DFT results

We ran r2SCAN meta-GGA on K$_3$IrH$_6$ (Fm$\bar{3}$m, no. 225) and found that its calculated smallest direct gap is 3.66 eV and its calculated E$_g$ (with SOC) is 3.34 eV.